DFT results

Calculations on P substituting for Ge complexed with interstitial O in zinc-blende Si<sub>0.5</sub>Ge<sub>0.5</sub> (an ordered alloy, charge -1, C2v symmetry, atom: the defect's P, with 4 Si and 1 O as neighbours) with DFT (r2SCAN) yield a single-atom spring constant k<sub>max</sub> along the stiffest direction with all other atoms clamped of 14.6 eV/Å², a middle eigenvalue of the on-site force-constant matrix with all other atoms held fixed of 13.5 eV/Å² and a self-force constant along the softest principal axis with the rest of the lattice frozen of 8.92 eV/Å². Calculations on P on Si's site next to interstitial O in 4H-SiC (P63mc) (4H polytype, charge -1, Cs symmetry, atom: the defect's O, with 1 P and 3 Si as neighbours) with DFT (r2SCAN) yield a single-atom spring constant k<sub>max</sub> along the stiffest direction with all other atoms clamped of 25.2 eV/Å², a middle eigenvalue of the on-site force-constant matrix with all other atoms held fixed of 22.4 eV/Å² and a self-force constant along the softest principal axis with the rest of the lattice frozen of 21.9 eV/Å². With DFT (r2SCAN), we obtain for C substituting for S complexed with P substituting for S in 2H-molybdenum disulfide (P6<sub>3</sub>/mmc) (2H polytype, at the measured lattice, charge -1, C3v symmetry, atom: the defect's C, with 3 Mo and 1 P as neighbours) a single-atom spring constant k<sub>max</sub> along the stiffest direction with all other atoms clamped of 20.6 eV/Å², a middle eigenvalue of the on-site force-constant matrix with all other atoms held fixed of 20.3 eV/Å² and a self-force constant along the softest principal axis with the rest of the lattice frozen of 10.6 eV/Å². Calculations on a P-on-In antisite complexed with a P-on-In antisite in indium phosphide (charge +2, Cs symmetry, atom: the defect's P with the shorter distance to its nearest P, with 4 P as neighbours) with DFT (r2SCAN) (remark: the defect has a further local mode, which wasn't calculated; further local modes may be missing; may depend on the cell's size and k-points) yield a single-atom spring constant k<sub>max</sub> along the stiffest direction with all other atoms clamped of 11.8 eV/Å², a middle eigenvalue of the on-site force-constant matrix with all other atoms held fixed of 10.8 eV/Å² and a self-force constant along the softest principal axis with the rest of the lattice frozen of 10.8 eV/Å². Calculations on C on O's site next to Ca on Zr's site in monoclinic ZrO2 (P21/c) (charge -1, at a 3-fold site of O, C1 symmetry, atom: the defect's C, with 1 O and 2 Zr as neighbours) with DFT (r2SCAN) yield a single-atom spring constant k<sub>max</sub> along the stiffest direction with all other atoms clamped of 28.2 eV/Å², a middle eigenvalue of the on-site force-constant matrix with all other atoms held fixed of 12.5 eV/Å² and a self-force constant along the softest principal axis with the rest of the lattice frozen of 6.05 eV/Å². With DFT (r2SCAN), we obtain for Be substituting for Ga complexed with O substituting for As in gallium arsenide (charge 0, C3v symmetry, atom: the defect's O, with 3 Ga as neighbours) a single-atom spring constant k<sub>max</sub> along the stiffest direction with all other atoms clamped of 8.93 eV/Å², a middle eigenvalue of the on-site force-constant matrix with all other atoms held fixed of 8.92 eV/Å² and a self-force constant along the softest principal axis with the rest of the lattice frozen of 3.81 eV/Å². Calculations on B substituting for Al complexed with Ge substituting for Al in aluminum nitride (charge -1, Cs symmetry, atom: the defect's B, with 3 N as neighbours) with DFT (r2SCAN) yield a single-atom spring constant k<sub>max</sub> along the stiffest direction with all other atoms clamped of 46.2 eV/Å², a middle eigenvalue of the on-site force-constant matrix with all other atoms held fixed of 22.2 eV/Å² and a self-force constant along the softest principal axis with the rest of the lattice frozen of 12.9 eV/Å². With DFT (r2SCAN), we obtain for a substitutional S atom complexed with a vacancy in germanium (at the measured lattice, charge -2, C3v symmetry, atom: the defect's S, with 3 Ge as neighbours) (remark: a nearby empty level may soften the modes too much) a single-atom spring constant k<sub>max</sub> along the stiffest direction with all other atoms clamped of 6.53 eV/Å², a middle eigenvalue of the on-site force-constant matrix with all other atoms held fixed of 6.52 eV/Å² and a self-force constant along the softest principal axis with the rest of the lattice frozen of 3.91 eV/Å². With DFT (r2SCAN), we obtain for C substituting for B complexed with a N-on-B antisite in h-boron nitride (P6<sub>3</sub>/mmc) (at the measured lattice, charge -1, C1 symmetry, atom: the defect's C, with 3 N as neighbours) (remark: the structure may be metastable in r2SCAN) a single-atom spring constant k<sub>max</sub> along the stiffest direction with all other atoms clamped of 73.7 eV/Å², a middle eigenvalue of the on-site force-constant matrix with all other atoms held fixed of 48.1 eV/Å² and a self-force constant along the softest principal axis with the rest of the lattice frozen of 17.9 eV/Å². With DFT (r2SCAN), we obtain for N substituting for O complexed with a vacant Al site in θ-alumina (C2/m) (charge +4, at a 3-fold site of O, Cs symmetry, atom: the defect's N, with 3 O as neighbours) (remark: the structure may be metastable in r2SCAN) a single-atom spring constant k<sub>max</sub> along the stiffest direction with all other atoms clamped of 77.5 eV/Å², a middle eigenvalue of the on-site force-constant matrix with all other atoms held fixed of 76.9 eV/Å² and a self-force constant along the softest principal axis with the rest of the lattice frozen of 22.7 eV/Å². With DFT (r2SCAN), we obtain for Al substituting for La complexed with N substituting for O in hexagonal lanthanum oxide (P-3m1) (charge +2, at a 4-fold site of O, C1 symmetry, atom: the defect's N, with 1 O, 1 Al and 2 La as neighbours) a single-atom spring constant k<sub>max</sub> along the stiffest direction with all other atoms clamped of 31.2 eV/Å², a middle eigenvalue of the on-site force-constant matrix with all other atoms held fixed of 13.7 eV/Å² and a self-force constant along the softest principal axis with the rest of the lattice frozen of 3.25 eV/Å². Calculations on Cl substituting for Se complexed with Mo substituting for W in 2H-tungsten diselenide (P6<sub>3</sub>/mmc) (2H polytype, at the measured lattice, charge +1, Cs symmetry, atom: the defect's Cl, with 2 W and 1 Mo as neighbours) with DFT (r2SCAN) yield a single-atom spring constant k<sub>max</sub> along the stiffest direction with all other atoms clamped of 10.2 eV/Å², a middle eigenvalue of the on-site force-constant matrix with all other atoms held fixed of 9.52 eV/Å² and a self-force constant along the softest principal axis with the rest of the lattice frozen of 9.32 eV/Å². With DFT (r2SCAN), we obtain for a Si-on-Hf antisite complexed with a Si-on-Hf antisite in zircon-type hafnium silicate (charge +3, C1 symmetry, atom: one of the defect's two Si, with 4 O as neighbours) (remark: further local modes may be missing) a single-atom spring constant k<sub>max</sub> along the stiffest direction with all other atoms clamped of 66.9 eV/Å², a middle eigenvalue of the on-site force-constant matrix with all other atoms held fixed of 40.0 eV/Å² and a self-force constant along the softest principal axis with the rest of the lattice frozen of 26.1 eV/Å². With DFT (r2SCAN), we obtain for interstitial F in bixbyite indium oxide (charge -1, C3 symmetry, atom: the defect's F, with 4 In and 6 O as neighbours) a single-atom spring constant k<sub>max</sub> along the stiffest direction with all other atoms clamped of 11.7 eV/Å², a middle eigenvalue of the on-site force-constant matrix with all other atoms held fixed of 11.6 eV/Å² and a self-force constant along the softest principal axis with the rest of the lattice frozen of 5.03 eV/Å². With DFT (r2SCAN), we obtain for Cu substituting for Zn complexed with Si substituting for Zn in zinc oxide (charge +2, C1 symmetry, atom: the defect's Si, with 4 O as neighbours) a single-atom spring constant k<sub>max</sub> along the stiffest direction with all other atoms clamped of 42.9 eV/Å², a middle eigenvalue of the on-site force-constant matrix with all other atoms held fixed of 37.8 eV/Å² and a self-force constant along the softest principal axis with the rest of the lattice frozen of 37.1 eV/Å². With DFT (r2SCAN), we obtain for C on O's site next to Sr on Hf's site in HfZrO4 (Pc) (polar orthorhombic phase, Hf and Zr in alternate (001) planes, charge 0, at a 3-fold site of O, C1 symmetry, atom: the defect's C, with 2 O and 2 Zr as neighbours) (remark: the structure may be metastable in r2SCAN) a single-atom spring constant k<sub>max</sub> along the stiffest direction with all other atoms clamped of 33.3 eV/Å², a middle eigenvalue of the on-site force-constant matrix with all other atoms held fixed of 15.2 eV/Å² and a self-force constant along the softest principal axis with the rest of the lattice frozen of 12.3 eV/Å². Calculations on Al substituting for Hf complexed with N substituting for O in hafnium oxide (Pca2<sub>1</sub>) (charge +3, at a 3-fold site of O, C1 symmetry, atom: the defect's Al, with 4 O, 1 N and 2 Hf as neighbours) with DFT (r2SCAN) yield a single-atom spring constant k<sub>max</sub> along the stiffest direction with all other atoms clamped of 31.9 eV/Å², a middle eigenvalue of the on-site force-constant matrix with all other atoms held fixed of 22.5 eV/Å² and a self-force constant along the softest principal axis with the rest of the lattice frozen of 13.8 eV/Å². With DFT (r2SCAN), we obtain for Mg on Ga's site next to interstitial F in wurtzite GaN (P63mc) (charge 0, Cs symmetry, atom: the defect's Mg, with 1 F, 4 N and 2 Ga as neighbours) a single-atom spring constant k<sub>max</sub> along the stiffest direction with all other atoms clamped of 17.8 eV/Å², a middle eigenvalue of the on-site force-constant matrix with all other atoms held fixed of 17.5 eV/Å² and a self-force constant along the softest principal axis with the rest of the lattice frozen of 12.7 eV/Å². With DFT (r2SCAN), we obtain for a substitutional S atom complexed with a substitutional Se atom in silicon (charge +2, C3v symmetry, atom: the defect's S, with 3 Si as neighbours) a single-atom spring constant k<sub>max</sub> along the stiffest direction with all other atoms clamped of 10.9 eV/Å², a middle eigenvalue of the on-site force-constant matrix with all other atoms held fixed of 10.7 eV/Å² and a self-force constant along the softest principal axis with the rest of the lattice frozen of 4.33 eV/Å². With DFT (r2SCAN), we obtain for Mg on Ga's site next to N on P's site in zinc-blende GaP (F-43m) (charge -1, C3v symmetry, atom: the defect's Mg, with 1 N and 3 P as neighbours) a single-atom spring constant k<sub>max</sub> along the stiffest direction with all other atoms clamped of 9.01 eV/Å², a middle eigenvalue of the on-site force-constant matrix with all other atoms held fixed of 6.78 eV/Å² and a self-force constant along the softest principal axis with the rest of the lattice frozen of 6.75 eV/Å². With DFT (r2SCAN), we obtain for Ga on Mg's site next to N on O's site in MgO (Fm-3m) (charge 0, C4v symmetry, atom: the defect's N, with 1 Ga and 5 Mg as neighbours) a single-atom spring constant k<sub>max</sub> along the stiffest direction with all other atoms clamped of 22.5 eV/Å², a middle eigenvalue of the on-site force-constant matrix with all other atoms held fixed of 17.5 eV/Å² and a self-force constant along the softest principal axis with the rest of the lattice frozen of 17.4 eV/Å². Calculations on B on C's site next to interstitial C in C (Fd-3m) (charge 0, C1 but nearly Cs symmetry, atom: the defect's B, with 5 C as neighbours) with DFT (r2SCAN) yield a single-atom spring constant k<sub>max</sub> along the stiffest direction with all other atoms clamped of 37.1 eV/Å², a middle eigenvalue of the on-site force-constant matrix with all other atoms held fixed of 35.7 eV/Å² and a self-force constant along the softest principal axis with the rest of the lattice frozen of 31.3 eV/Å². With DFT (r2SCAN), we obtain for a vacant O site complexed with interstitial H in tetragonal strontium titanate (charge +1, Cs but nearly C2v symmetry, atom: the defect's H, with 2 Ti and 2 Sr as neighbours) (remark: the perfect host has unstable modes in r2SCAN; the H fills the vacancy) a single-atom spring constant k<sub>max</sub> along the stiffest direction with all other atoms clamped of 5.71 eV/Å², a middle eigenvalue of the on-site force-constant matrix with all other atoms held fixed of 2.69 eV/Å², a self-force constant along the softest principal axis with the rest of the lattice frozen of 2.65 eV/Å² and a ΔZPE (H − D, harmonic approximation) of 53 meV. Calculations on C substituting for As complexed with interstitial H in cubic boron arsenide (charge -1, C3v symmetry, atom: the defect's C, with 3 B and 1 H as neighbours) with DFT (r2SCAN) (remark: further local modes may be missing) yield a single-atom spring constant k<sub>max</sub> along the stiffest direction with all other atoms clamped of 23.2 eV/Å², a middle eigenvalue of the on-site force-constant matrix with all other atoms held fixed of 23.2 eV/Å² and a self-force constant along the softest principal axis with the rest of the lattice frozen of 10.0 eV/Å².